Simulation summary

1. Sc₃Hf₄N₈ (C2/m, No. 12): anisotropic Eliashberg theory in r²SCAN anisotropic Migdal–Eliashberg critical temperature Tc calculated with r²SCAN 0.7 K
2. LaGeBO5 (P31): r²SCAN, of the electrons alone, at long wavelengths birefringence 0.031, refractive index n 1.858; vs experiment: LaGeBO5 (phase not stated): refractive index 1.8012 (single crystal, at 1152.4 nm, in the basal plane, 296 K, undoped)
3. Sc₂OsPb (Fm-3m, No. 225): r²SCAN, from the optical spectrum intraband plasma frequency 3.87 eV
4. BaLaGaO₄ (Cmc2₁, No. 36): HSE06 calculated electronic band gap 4.54 eV
5. MgNi₂W₃O₁₂ (P2/c, No. 13): r²SCAN+U shear modulus 73 GPa, tensile modulus 191 GPa
6. Ta3N (P6322): r2SCAN calculated electronic band gap 0.00 eV
7. CrGa₂ (C2/c, No. 15): r2SCAN formation enthalpy -0.03 eV/atom
8. Zr₂PtAl₃ (P6₃/mmc, No. 194): r2SCAN formation enthalpy -0.90 eV/atom
9. Hf₃AlC (Pm-3m, No. 221): r2SCAN V/N 17.6 A^3/atom
10. AlHf4N3 (P63/mmc), (10-10) surface: r2SCAN surface formation energy 1.90 J m⁻²
11. monoclinic K₃NaCr₂O₈: HSE06 HSE06 birefringence at 193 nm 0.165, n(193 nm, HSE06) 2.19
12. CaH₄P₂O₈ (P-1, No. 2): r²SCAN+rVV10 net magnetic moment μ 0.00 μ_B/atom